1. C (Fd-3m), interstitial He at the Lomer edge dislocation, Burgers vector 1/2⟨110⟩, line along ⟨110⟩, glide plane (001), core structure: 5/7 ring, one defect per 10.1 Å of line: DFT-r2SCAN (remark: the crystal between the cell's cores is strongly sheared) distance from He to its nearest atom (in the bulk, charge 0) 1.60 Å, Löwdin charge of He (in the bulk, charge 0) 0.12 e, relaxation volume (in the bulk, charge 0) 4.3 Å³
2. amorphous 1:3:6 indium-gallium-zinc oxide, Zn atom (neighbours O at 1.95, 1.98 and 2.08 Å; H at 1.76 Å; nearest metal Zn at 2.82 Å; 1.76 Å from the defect) at an O vacancy holding one H (charge 0; as H on metal; the missing O was bonded to 1 Ga and 3 Zn; nearest metals Zn at 1.8 Å, Zn at 2.0 Å, Ga at 2.2 Å, Zn at 2.5 Å and Zn at 3.2 Å): LAK on r²SCAN geometries (remark: not checked against measurements; a learned potential made the glass; the isotropic part lacks core polarization; this form is never the stable one in HSE06) isotropic ⁶⁷Zn hyperfine coupling 20.5 MHz, principal ⁶⁷Zn hyperfine value (smallest in size) 18.5 MHz, principal ⁶⁷Zn hyperfine value (middle in size) 19.1 MHz, principal ⁶⁷Zn hyperfine value (largest in size) 24.0 MHz
3. interstitial O near the HfO2/GaN(0001) interface, 3.3 Å into the GaN from interface 1, the Ga face, (0001), of GaN against HfO2, bonded to 4 Ga at charge +2, bonded to 2 Ga + 1 N at charge 0: HISS (remark: one site in one model; shallow levels aren't counted; includes a wider rearrangement of the stack; the defect moves or rebonds away from this site) stable charge with the Fermi level at the VBM of GaN 2 e, stable charge with the Fermi level at the CBM of GaN 0.00 e
4. gas-phase ligand-exchange reaction W(CH3)6 + SiH3N(CH3)2 → W(N(CH3)2)(CH3)5 + SiH3CH3: transition-state theory with Eckart tunneling on r²SCAN-D4//ωB97X-D3(BJ) (remark: not checked against measurements) log10 of the rate constant in cm³ molecule⁻¹ s⁻¹ (100 °C, high-pressure limit) -40.5, log10 of the rate constant in cm³ molecule⁻¹ s⁻¹ (200 °C, high-pressure limit) -35.8, log10 of the rate constant in cm³ molecule⁻¹ s⁻¹ (300 °C, high-pressure limit) -32.8, log10 of the rate constant in cm³ molecule⁻¹ s⁻¹ (400 °C, high-pressure limit) -30.6
5. AlN in the flat-layer P6_3/mmc-type hexagonal structure (planarity imposed), with Mg on 8.33% and Ti on 8.33% of cation sites, Al40Mg4Ti4N48 SQS supercell, one configuration, coherent with wurtzite (0001) at +1% biaxial strain: r²SCAN+rVV10 (remark: not checked against measurements) lattice constant a 3.178 Å, lattice constant c 4.355 Å
6. β-Si3N4(0001) with 6.0 NH2 and 6.0 NH per nm², etch step (*N)2(*NH)SiCl + HCl(g) + H2O(g) → (*N)(*NH)SiCl2 + *NH + H2O(g) (HCl breaking the Si-N back bond (to *N), with H2O as the proton's relay), 1.50 nm² cell: HSE06-D3(BJ)//r²SCAN+rVV10 with a ωB97M-V cluster correction (remark: not checked against measurements; a proton is already shared or passed in the adsorbed state) co-adsorption energy of both molecules before reaction (negative if bound) -1.68 eV
7. amorphous In-Zn oxide (In:Zn = 1:2), O atom (bonded to 2 In and 2 Zn; 3.08 Å from the defect) at an O vacancy (charge 0; the missing O was bonded to 4 Zn; nearest metals Zn at 1.6 Å, Zn at 1.7 Å, Zn at 1.8 Å, Zn at 2.4 Å and Zn at 3.4 Å): DFT-r2SCAN (remark: such values missed their lab check; a learned potential made the glass) quadrupole coupling C_Q of ¹⁷O -2.17 MHz, field-gradient asymmetry η 0.74
8. a-GaZnO (Ga:Zn = 1:2), O atom (bonded to 1 Ga and 2 Zn; 2.93 Å from the defect) at interstitial H (charge -1; as a hydroxyl; nearest metals Ga at 2.3 Å, Zn at 2.4 Å, Zn at 2.6 Å, Zn at 2.7 Å and Zn at 3.0 Å): DFT-r2SCAN (remark: such values missed their lab check; a learned potential made the glass; metals trap two of the electrons, and in HSE06 such forms are almost never as stable as charge +1; includes a lasting rearrangement of the glass) quadrupole coupling C_Q of ¹⁷O -4.16 MHz, field-gradient asymmetry η 0.69
9. aqueous-phase attack of the HF2⁻ ion that cleaves the Si–N bond of Si(OH)3-NHSiH3 (a cluster representing silicon nitride), 6 extra explicit H2O, [etchant] = 1 M, associative pathway: ωB97M-V/SMD//B3LYP-D4 (remark: this method missed its lab check; ωB97M-V's Si-N barriers are far below those from measured etch rates) Gibbs energy barrier at 25 °C (largest rise from the reactants or any minimum reached first) 54.4 kJ/mol, log10 of the Eyring rate per bond in s⁻¹ (25 °C, 1 mol/L of etchant) 3.3, log10 of the second-order Eyring rate constant per bond in L mol⁻¹ s⁻¹ (25 °C, dilute limit) 3.3
10. rhombohedral AlLaO3, Si substituting for La (Si_La), chemical potentials referenced to the elemental phases: r²SCAN with HSE06 band edges (remark: not checked against measurements) formation energy with Fermi level in mid gap 6.16 eV, most stable charge with Fermi level in mid gap 1 e
11. adsorbate-free Al(111) surface, ordered monolayer of the thiol C6H5F9S (R-SH → RS* + ½ H2, R = 1H,1H,2H,2H-perfluorohexyl), 2.9 molecules per square nanometre, with 1 in the computational cell: optB88-vdW on rev-vdW-DF2 geometries (remark: not checked against measurements; a thicker slab binds a little more weakly) reaction energy per molecule (from the uncoated surface and the gas, negative if favourable) -1.90 eV
12. a-InGaO (In:Ga = 3:1), O atom (of those within 4 Å) whose 1s level changes most at an O vacancy (charge +2): LAK on r²SCAN geometries (remark: such values missed their lab check; a learned potential made the glass; some sites aren't minima in HSE06; some sites include a lasting rearrangement of the glass) size of the quadrupole coupling C_Q of ¹⁷O (mean over the 6 sites where it's bonded to 3 In) 4.51 MHz, size of the quadrupole coupling C_Q of ¹⁷O (mean over the 6 sites where it's bonded to 3 In and 1 Ga) 2.42 MHz, size of the quadrupole coupling C_Q of ¹⁷O (mean over the 8 sites where it's bonded to 4 In) 2.57 MHz